orthorhombic disilicon dinitride oxide [No. 36], vacant N site paired with a F substitutional on O (Va_N–F_O), charge +1, spin 1/2, about C1 symmetry, nucleus: Si with 1 O at 1.61 Å and 2 N at 1.70 to 1.73 Å, with the most spin by HSE06 hybrid DFT (remark: this charge is never the stable one; the isotropic part lacks core polarization) → smallest-magnitude principal value of the ²⁹Si hyperfine tensor -324 MHz, intermediate-magnitude principal value of the ²⁹Si hyperfine tensor -325 MHz, ²⁹Si A-tensor eigenvalue of greatest magnitude -411 MHz
bare Si(100), with buckled dimers (p(2×2)), F atom (bonded to C; one of 2 alike) of intact adsorbed CF2, coverage 0.85 per nm² by PBEsol ΔSCF on r²SCAN+rVV10 geometries (remark: not checked against measurements) → F 1s BE shift (reference: F attached to C in CF₂ vapor) -4.36 eV
methylated a-SiO₂ (SiOCH model) with 2.8 Si-CH₃ and 1.4 OH per nm², reaction [CHO2]* + Ru(tmm)(CO)3 → [CHO2]Ru(tmm)(CO)2* + CO (Ru(tmm)(CO)3 = tricarbonyl(trimethylenemethane)ruthenium) at a full inhibitor layer of HCOOH (bound by HCOOH + OH* → CHO2* + H2O; 1.4 per nm²), slab cell with a surface area of 1.45 nm² by r²SCAN+rVV10 (remark: not checked against measurements; an unconfirmed saddle; one patch of a glass that a learned potential made; the slab may have a lower form) → energy of the transition state with respect to the separated reactants 1.45 eV, activation barrier from the adsorbed state 1.97 eV
the gas-phase dissociative ionization e⁻ + InH3(NH3) → InH2(NH3)⁺ + H + 2 e⁻ by CCSD(T)//ωB97X-D3(BJ) (remark: not checked against measurements) → minimum energy thermochemically required for the reaction at 0 K 8.79 eV
one H atom captured in an O vacancy in a-InAlZnO_x (In:Al:Zn = 3:1:2), q = +1, H–Zn = 1.72 Å, H–In = 2.25 Å, nearest O at 2.71 Å from H by r2SCAN meta-GGA (remark: a learned potential made the glass; this method's wavenumbers just missed their lab check) → maximum harmonic vibrational wavenumber of H 1258 cm-1, Bader charge of the hydrogen atom -0.50 e
SiMe3Cl adsorbed on bare anatase TiO2(101), coverage 0.86 per nm², reacted: split into SiC3H9 (on O) and Cl (on Ti), 1 Si-Cl bond opened by ωB97M-V//r²SCAN+rVV10 (remark: not checked against measurements; other products may be lower) → reactive adsorption energy relative to the gas-phase molecule (negative = exothermic) -1.34 eV
baddeleyite (zirconium oxide), interstitial H paired with a N substitutional on O (Hᵢ–N_O), charge +2, on the O site with 3 Zr at 2.05 to 2.16 Å, atom: O with 1 N at 1.48 Å and 3 Zr at 2.23 to 2.28 Å, 1.5 Å from the defect by HSE06 ΔSCF on r²SCAN geometries (remark: such values missed their lab check) → O 1s core-level shift relative to the same site in the perfect crystal 2.94 eV, O 1s BE shift referenced to the mean over O sites in the pristine host 2.69 eV
amorphous oxide with a metal composition of In:Ga:Zn = 2:1:1, O atom (bonded to 2 In, 1 Ga and 1 Zn; 3.04 Å from the defect) at interstitial H (charge -1; as a hydroxyl; nearest metals In at 2.7 Å, In at 2.8 Å, In at 2.9 Å, Ga at 2.9 Å and Ga at 2.9 Å) by HSE06 on r²SCAN geometries (remark: such values missed their lab check; a learned potential made the glass; metals trap two of the electrons, and in HSE06 such forms are almost never as stable as charge +1; includes a lasting rearrangement of the glass) → NQCC C_Q for ¹⁷O -3.33 MHz